{"formula": "Hf2Ni3Pt3", "sg": "P63/mmc", "case": "yttrium-for-hafnium substitution (Y(Hf)) (site 2 of 2), substitution level 1/12", "xc": "GGA-PBEsol", "N(E) within ~0.4 eV of E_F [states/eV per atom]": 0.384}
{"formula": "NaCrSe2", "sg": "P-3m1", "case": "Co substituting for Cr, 1 in 9", "xc": "GGA-PBEsol", "net spin magnetisation per cell [μB]": 24, "maximum local spin moment [μB]": 2.929}
{"formula": "(100) Li2MnO6Te surface", "sg": "C2", "case": "9.5 Å thin film", "xc": "HSE06 hybrid DFT", "maximum local spin moment [μB]": 2.723}
{"formula": "CHf3N5Zr3", "sg": "Pmm2", "case": "neutral nitrogen monovacancy (V(N)) (site 5 of 5), vs. pure elements, 24 atoms/cell", "xc": "TM", "E_form [eV]": 3.3}